Calculated properties

amorphous In-Ga oxide (In:Ga = 1:5), O atom (bonded to 1 In and 2 Ga; 2.93 Å from the defect) at interstitial H (charge -1; as a hydroxyl; nearest metals Ga at 2.5 Å, In at 2.5 Å, Ga at 2.5 Å, Ga at 2.8 Å and In at 2.9 Å) by LAK on r2SCAN geometries (remark: such values missed their lab check; a learned potential made the glass; metals trap two of the electrons, and in HSE06 such forms are almost never as stable as charge +1) -> ¹⁷O quadrupole coupling constant (C_Q) 5.26 MHz
amorphous InGaZnO4 of low density (5.24 g/cm³), O atom (neighbours Ga at 1.85 Å (which has 4 O), Ga at 1.91 Å (5 O), Ga at 1.92 Å (4 O)), defect-free, quenched sample 2 by LAK ΔSCF on r2SCAN geometries (remark: not checked against measurements; a learned potential made the glass) -> EB(O 1s) − ⟨EB(O 1s, defect-free film)⟩ 0.72 eV
alpha-quartz silicon dioxide (P3221), complex formed by an As substitutional on Si and a H interstitial defect (As_Si–H_i), net spin moment: 1 μB for charge +1, 0 μB for charge 0, metastable defect configuration for charge 0 by HSE06 (remark: one charge is never the lowest (negative U); such barriers missed their lab check, and real ones can be far lower) -> Marcus electron-capture barrier, q = +1 2.40 eV, hole capture barrier Eb (classical, CCD, initial charge state q = 0) 0.10 eV, Marcus activation energy for hole capture by the defect in charge state 0 0.03 eV
N_O in the TiN(001)/a-Ta2O5/TiN(001) stack with 5.2 excess O per nm², N = 8.6×10¹³ cm⁻², 2.0 Å from the electrode's outermost plane at interface 1, site with 1 Ta and 1 Ti bonds by r²SCAN (remark: one site in one model; only its sign was checked against measurements) -> shift in electron barrier height (positive if the EWF increases) 0.09 eV